{"compound": "clean Cu(100) single-crystal surface", "system": "ordered monolayer of the phosphonic acid C11H23O3P (R-PO(OH)2 → RPO3H* + ½ H2, R = undec-10-enyl), 3.94 molecules per square nanometre, with 1 in the computational cell", "method": "r²SCAN+rVV10 on rev-vdW-DF2 geometries", "remark": "not checked against measurements", "grafting energy per molecule from the vapour onto the ungrafted surface (favourable when negative) [eV]": -2.77, "work function Φ of the uncoated substrate [eV]": 4.66}
{"compound": "bare β-Ga2O3(010)", "system": "surface O atom (bonded to 2 Ga, and to Mo of the adsorbate; 0.2 Å above the adsorbate-free surface's top heavy atom) beside reacted MoO2Cl2 (split into ClMoO2 (on Ga and O) and Cl (on Ga)), coverage 0.73 per nm²", "method": "r²SCAN ΔSCF on r²SCAN+rVV10 geometries", "remark": "its lab check passed, but had no case like this; the surface is metastable, as it has a lower form; other products may be lower", "O 1s binding energy (referenced to the vacuum level of the adsorbate-free surface, calibrated to one measured line) [eV]": 537.27, "O 1s chemical shift referenced to the substrate's own O 1s line [eV]": 0.93, "initial-state O 1s chemical shift referenced to the substrate signal [eV]": 1.35, "final-state component of the O 1s CLS (referenced to the substrate line) [eV]": -0.42}
{"compound": "substitutional Sc on one Si site 4.6 Å below the Si-terminated NiSi2(111) surface", "method": "r²SCAN+rVV10 on rescaled rev-vdW-DF2 geometries", "remark": "the same calculation in rev-vdW-DF2 missed its lab check on pure metals", "ΔE_sub (Sc from Sc(s), Si to Si(s)) [eV]": -0.41}
{"compound": "amorphous HfO2 surface with F at an areal density of 6.7 atoms/nm²", "system": "surface Hf atom (bonded to 5 O and F, and to N of the adsorbate; 3.4 Å below the adsorbate-free surface's top heavy atom) beside intact adsorbed trisilylamine, adsorption density 0.84 nm⁻²", "method": "PBEsol ΔSCF on r²SCAN+rVV10 geometries", "remark": "its lab check passed, but had no case like this; one small patch, and a learned potential made the glass; the surface is metastable, as it has a lower form; less sure for a transition metal in a compound", "Hf 4f7/2 chemical shift referenced to the substrate's own Hf 4f7/2 line [eV]": 0.45}
{"compound": "dissociation of adsorbed SiH3CH3 into adsorbed CH3 and SiH3 on the Si-terminated Mo3Si(110) surface precovered with 8.9 silicon atoms per nm²", "system": "1.35 nm² of surface per periodic cell", "method": "rev-vdW-DF2", "remark": "this method missed its lab check on clean surfaces' barriers; the surface itself rearranges; it binds differently on the clean surface", "difference in gas-referenced transition-state energy between the covered and clean surfaces (covered − clean) [eV]": 1.53}
{"compound": "the reaction CH3CH2I* → CH2CH2I* + H* on Ru(0001) precovered with 9.8 O per nm²", "system": "1.02 nm² cell", "method": "harmonic transition-state theory on RPBE//rev-vdW-DF2", "remark": "the barrier may be too high, as the path starts above the reactants' lowest state", "log10 kf(200 °C) in s⁻¹": -4.5, "log10 kf(300 °C) in s⁻¹": -1.7, "log10 kf(400 °C) in s⁻¹": 0.3, "log₁₀(k_−1/s⁻¹), reverse step, per site with θ = 1 for each reacting adsorbate, T = 300 °C": 9.0}
{"compound": "gas-phase dissociative ionization e⁻ + SiEt(NMe2) → SiEt + NMe2⁺ (rearranged) + 2 e⁻", "method": "B2GP-PLYP-D3(BJ)//ωB97X-D3(BJ)", "remark": "not checked against measurements", "thermodynamic threshold (T = 0 K) [eV]": 9.73}
{"compound": "uncovered (111) face of palladium", "system": "surface Pd atom (bonded to 9 Pd, and to Co of the adsorbate; 0.1 Å above the adsorbate-free surface's top heavy atom; one of 2 alike) beside the adsorbed product of the step CoCp(CO)2 → Co(C5H5)(CO)* + CO*, adsorption density 0.95 nm⁻²", "method": "PBEsol ΔSCF on r²SCAN+rVV10 geometries", "remark": "its lab check passed, but had no case like this; may be in another magnetic state; the product may have lower forms", "Pd 3d5/2 BE (vs. EF, one-point calibration to experiment) [eV]": 335.14, "Pd 3d5/2 chemical shift referenced to the substrate's own Pd 3d5/2 line [eV]": 0.05}
{"compound": "GaP(110), otherwise clean", "system": "reaction AsH3(g) + CH3* → AsH2* + CH4(g) (exchange with a surface group; the molecule's H atom bonds to the surface group's C atom, and the rest of the molecule stays on the surface) at a surface Ga atom, with H bonded to a neighboring P, cell area 1.25 nm²", "method": "rev-vdW-DF2//r²SCAN+rVV10", "remark": "not checked against measurements", "ΔE‡ relative to the adsorbed reactants [eV]": 1.01, "barrier height measured from the separated reactants [eV]": 0.34, "reverse barrier from the adsorbed products [eV]": 1.40}
{"compound": "fluorinated anatase TiO2(101) (10.3 F nm⁻²)", "system": "reaction Ti(HCOO)* + F* + HCOOH(g) → Ti(HCOO)2* + HF(g) at a top Ti atom (originally bonded to 4 O and 2 F), simulation cell with a 1.16 nm² cross-section parallel to the surface", "method": "RPBE//r²SCAN+rVV10", "remark": "not checked against measurements", "energy of reaction for ligand uptake [eV]": 0.71}
{"compound": "HfZrO4", "space_group": "Pc, #7", "system": "substitutional Al on the Zr site complexed with substitutional La on the Zr site, polar orthorhombic phase, Hf and Zr in alternate (001) planes, charge -1, spin 1/2, about C1 symmetry, nucleus: La with 8 O at 2.31 to 2.90 Å, part of the defect, 4.48 Å from the atom with the most spin", "method": "PBEsol on HSE06 geometries", "remark": "this charge is never the stable one", "net unpaired spin inside the atomic Voronoi polyhedron [electrons]": 0.021}
{"compound": "amorphous In-Ga-Zn oxide (In:Ga:Zn = 1:1:2)", "system": "Ga atom (bonded to 5 O at 1.83 to 2.29 Å), defect-free, quenched sample 8", "method": "LAK on r²SCAN geometries", "remark": "such values missed their lab check; a learned potential made the glass", "⁷¹Ga NMR quadrupolar coupling parameter C_Q [MHz]": 17.3}
{"compound": "bare Nb(110)", "system": "reaction CoCp(CO)2 → Co(C5H5)(CO)* + CO* (dissociative adsorption), 1.23 nm² cell", "method": "RPBE//r²SCAN+rVV10", "remark": "r2SCAN+rVV10 missed its lab check on barriers; a higher saddle may lie on the way", "activation energy with respect to the adsorbed reactant [eV]": 0.44, "ETS − E(separated reactants) [eV]": -2.74, "ΔE‡_rev [eV]": 0.33}
{"compound": "GeO2 layer on the (001) surface of germanium", "system": "O atom (bonded to 2 Ge at 1.74 to 1.75 Å with an angle of 135°; 2.6 Å from the defect's centre; 2.8 Å into the amorphous GeO2 from the interface) at an O vacancy (charge 0; 2.6 Å into the amorphous GeO2 from the interface) in a stack", "method": "r²SCAN ΔSCF on HSE06 geometries", "remark": "atoms' shifts narrowly missed their lab check; one small model of the interface", "ΔEB(O 1s) relative to the same atom in the defect-free system [eV]": 0.19}
{"compound": "zinc blende InP", "space_group": "F-43m, #216", "system": "substitutional Ag on the In site, spin state with total moment 2 μB for defect charge 0 and 1 μB for defect charge -1", "method": "r²SCAN", "remark": "such values missed their lab check", "energy released on relaxing charge state 0 from the equilibrium geometry of charge state -1 to its own [eV]": 0.07, "HR factor, q = 0, starting at the q = -1 geometry": 5.1, "energy of the effective phonon mode at charge 0, 1D configuration coordinate for the 0/-1 transition [meV]": 10, "energy released on relaxing charge state -1 from the equilibrium geometry of charge state 0 to its own [eV]": 0.08, "HR factor, q = -1, starting at the q = 0 geometry": 5.6, "energy of the effective phonon mode at charge -1, 1D configuration coordinate for the 0/-1 transition [meV]": 11}
{"compound": "rutile SnO2", "space_group": "P4_2/mnm, #136", "system": "substitutional Cr on the Sn site, spin state with total moment 2 μB for defect charge +2 and 1 μB for defect charge +1", "method": "HISS + one-dimensional multiphonon theory with HSE06 coupling", "remark": "the spin is unsure; other routes probably dominate; such values missed their lab check badly, and real capture can be far faster", "electron capture cross-section σn at 300 K via direct multiphonon emission, defect charge q = +2 before capture [cm²]": 7.1e-24}
{"compound": "clean monoclinic WO3(001)", "system": "ordered monolayer of the thiol C6HF5S (R-SH → RS* + H*, R = pentafluorophenyl, H* on a surface anion)", "method": "BEEF-vdW on rev-vdW-DF2 geometries", "remark": "not checked against measurements; a small difference, which magnifies errors; at one density or more, protons moved, so the layer isn't quite the equation's product", "reaction energy per additional molecule as coverage goes from 1.84 to 3.69 nm⁻² (negative if favourable) [eV]": -0.7}
{"compound": "Ge+Ti co-substituted ZrO2 with the tetragonal P42/nmc structure (cation-site fractions: 6.25% Ge, 6.25% Ti)", "system": "cell and ions relaxed to zero stress, single Zr28Ge2Ti2O64 SQS cell", "method": "PBEsol", "remark": "not checked against measurements", "direction-averaged optical permittivity": 5.59}
{"compound": "gas-phase dissociative ionization e⁻ + IrCp(NH3) → IrCp + NH3⁺ + 2 e⁻", "method": "CCSD(T)//ωB97X-D3(BJ)", "remark": "not checked against measurements", "thermodynamic threshold (T = 0 K) [eV]": 11.77}
{"compound": "an extra Co atom in amorphous GeO2", "system": "charge +2, Fermi level at mid-gap, mean over cells' lowest sites", "method": "DD-PBE0 on r²SCAN geometries", "remark": "not checked against measurements; a learned potential made the glass", "formation energy with μ_Co set to the energy of an isolated Co atom [eV]": -5.00}
{"compound": "Ga vacancy with added 2 H near the interface of Al2O3 on As-terminated In0.5Ga0.5As(001)", "system": "depth 5.4 Å in the In0.5Ga0.5As, upper As-terminated (001) face against Al2O3, interface 1", "method": "TASK", "remark": "one site in one model; shallow levels aren't counted", "thermodynamically stable charge state for all Fermi levels in the In0.5Ga0.5As gap [e]": -1}
{"compound": "a Si dangling bond (backed by two Si and one O) near the interface of HfSiO4 on Si(001)", "system": "0.6 Å into the Si from interface 2, the lower (001) face of Si against HfSiO4, total charge 0, reaction: Si• + HCl → Si-Cl + H", "method": "RPBE", "remark": "one path at one site in one model; the released atom ends up bonded, not free; an end point may not be fully relaxed; the path dips below its end; not checked against measurements", "reaction energy (negative = exothermic) [eV]": -0.27}
{"compound": "Al2SbAs", "space_group": "P-4m2", "system": "Re on Al's site, an ordered alloy", "method": "DD-RSH-CAM", "remark": "a charge may not be stable", "max. stable charge state q [e]": 2, "q_min (lowest stable charge state) [e]": -1}
{"compound": "Co", "space_group": "Fm-3m, #225", "system": "freestanding 0.87-nm-diameter nanowire oriented along the [110] direction, resolved by projection on spheres around the atoms, axial current, 300 K, 14 atoms in the 1D unit cell", "method": "PBEsol", "remark": "a lower magnetic state may have been missed", "proportion of the total ballistic conductance G_bal on atoms with reduced coordination [%]": 74.0}
{"compound": "a single Si adatom on Zr(0001)", "method": "PBEsol", "remark": "the same calculation in r2SCAN+rVV10 missed its lab check on barriers", "lowest hopping diffusion barrier [eV]": 0.185}
{"compound": "cyclo[CCCH2CH2CHCHCH2CH2]* + O* → cyclo[CCCH2CH2CCHCH2CH2]* + OH* on Ir(100)", "method": "optB88-vdW//rev-vdW-DF2", "remark": "the same calculation in rev-vdW-DF2 missed its lab check", "Ea relative to separately adsorbed reactants [eV]": 1.07}
{"compound": "gas-phase ion-pair production from BBr3(thf) by electron impact, giving BBr2(thf)⁺ + Br⁻", "system": "thf: tetrahydrofuran", "method": "CCSD(T)//ωB97X-D3(BJ)", "remark": "not checked against measurements", "thermodynamic threshold (T = 0 K) [eV]": 5.85}
{"compound": "aqueous cleavage of the Al-O bond of Al(OH)2(H2O)-OSi(OH)3 (a cluster model of a silicate of Al) by acetic acid", "system": "extra explicit H2O: 3, etchant: 1 mol/L, path: alternative to lowest found, mechanism: metal binds incoming group first", "method": "r²SCAN-D4/SMD//B3LYP-D4", "remark": "this method missed its lab check; the metal has fewer neighbors than in many solids, so may react far more easily than its film; the metal may hold too few waters; ωB97M-V's barriers on metals are below measured ones; forms with a further bridge, which can be much lower, were left out", "largest free energy barrier at 25 °C measured from the reactants or any preceding minimum [kJ/mol]": 47.7}
{"compound": "amorphous ternary oxide containing indium and gallium in a mole ratio of 1 to 5", "system": "Ga atom (bonded to 5 O; 2.50 Å from the defect) at interstitial H (charge -1; as a hydroxyl; nearest metals Ga at 2.5 Å, Ga at 2.5 Å, Ga at 2.6 Å, Ga at 2.6 Å and Ga at 3.0 Å)", "method": "r²SCAN", "remark": "not checked against measurements; a learned potential made the glass; metals trap two of the electrons, and in HSE06 such forms are almost never as stable as charge +1; without the cell's charged background, about 0.2 eV higher per unit of positive charge; with the core hole its sign may differ", "initial-state Ga 1s core-level shift (CLS) from the mean Ga binding energy in the defect-free film [eV]": -0.23, "defect-induced initial-state shift in the Ga 1s binding energy of the same atom [eV]": -0.09}
{"compound": "cleavage of the Ta–O bond by HF in water for the TaO(OH)2-OTaO(OH)2 cluster model of Ta2O5", "system": "explicit solvation by 4 further H2O, 1 mol dm⁻³ etchant, mechanism in which the metal first coordinates the new ligand", "method": "PBE0-D3(BJ)/SMD//B3LYP-D4", "remark": "this method missed its lab check; the vibrations don't confirm a saddle; the metal has fewer neighbors than in many solids, so may react far more easily than its film; the metal may hold too few waters; ωB97M-V's barriers on metals are below measured ones; forms with a further bridge, which can be much lower, were left out", "largest free energy barrier at 25 °C measured from the reactants or any preceding minimum [kJ/mol]": 60.4, "base-10 logarithm of the per-bond Eyring rate in s⁻¹ at 25 °C and an etchant concentration of 1 mol L⁻¹": 2.2}
{"compound": "reaction Al(N(CH3)2)3* → Al(N(CH3)2)2* + N(CH3)2* on Al/Sc-terminated Al3Sc(111) precovered with 10.3 Sc per nm²", "system": "2.03 nm² of surface per periodic cell", "method": "r²SCAN+rVV10//rev-vdW-DF2", "remark": "the same calculation in rev-vdW-DF2 missed its lab check on clean surfaces' barriers; the surface itself rearranges; may include the slab's own magnetism", "Ea from the adsorbed reactant [eV]": 0.28, "ETS relative to the gas-phase reactant [eV]": -3.88, "difference in gas-referenced transition-state energy between the covered and clean surfaces (covered − clean) [eV]": -2.26}
{"compound": "the reactant complex of the gas-phase ligand exchange WCl5 + Al(C2H5)3 → W(C2H5)Cl4 + Al(C2H5)2Cl", "system": "doublet", "method": "ωB97M-V//ωB97X-D3(BJ)", "remark": "not checked against measurements; strong spin-orbit coupling is left out", "enthalpy at 298 K with respect to the infinitely separated reactants [kJ/mol]": -38.7}